Simulation summary

Within r²SCAN, a neutral Sc vacancy in YScInAl [F-43m] (32-atom cell) is found to have a density of states N(E) averaged over approximately E$_{F}$ ± 0.4 eV of 0.509 states/eV per atom.
Within r²SCAN, Au substituting for Pt in Pt2Ni3Cu5 [P-6m2] (16.7% Au) (remark: doubtful: the cells may be in different spin or electronic states, so their differences needn't come from the stated change) is found to have a density of states N(E) averaged over approximately E$_{F}$ ± 0.4 eV of 0.831 states/eV per atom and a cell spin magnetic moment of 3.242 μB.
A neutral nitrogen interstitial (N$_\text{i}$) in MnPt$_{5}$P [P4/mmm] (28-atom host supercell) was studied in WC, where its density of states N(E) averaged over approximately E$_{F}$ ± 0.4 eV equals 0.416 states/eV per atom, its spin polarization near E$_{F}$ equals 15.68 %, its cell spin magnetic moment equals 17.63 μB and its highest spin moment of any atom equals 4.080 μB.
Within HSE06, gallium-site silicon (SiGa) in YPd$_{3}$Ga$_{4}$ [P4/mmm] (substitution level 1/16) is found to have a density of states N(E) averaged over approximately E$_{F}$ ± 0.4 eV of 0.382 states/eV per atom.
Y$_{5}$CN$_{4}$ [R$\bar{3}$m] was studied in HSE06, where its density of states N(E) averaged over approximately E$_{F}$ ± 0.4 eV equals 0.160 states/eV per atom.
YRhGa [Pnma] was studied in HSE06, where its density of states N(E) averaged over approximately E$_{F}$ ± 0.4 eV equals 0.446 states/eV per atom.
Within PBEsol, a neutral vacant nickel site (VNi) in CrPtPdNi [F222] (32-atom host supercell) is found to have a density of states N(E) averaged over approximately E$_{F}$ ± 0.4 eV of 1.060 states/eV per atom, a spin polarization near E$_{F}$ of 0.51 %, a cell spin magnetic moment of 0.780 μB and a highest spin moment of any atom of 2.424 μB.
Within r2SCAN+SOC, Sn substituting for Mg in Mg2WPd9 [P4/mmm] (1 in 8) is found to have a density of states N(E) averaged over approximately E$_{F}$ ± 0.4 eV of 0.556 states/eV per atom.